Simulation summary

AuCuSeS$_{3}$(0 0 1) (P2$_{1}$/m, No. 11) (t$_{film}$ = 15.3 Å) was studied in r²SCAN, where its surface energy equals 0.25 J/m2.
The (100) surface of Ta4CS5 (C2/m) (7.3 Å film) was studied in GGA-PBEsol, where its surface energy equals 0.35 J/m2.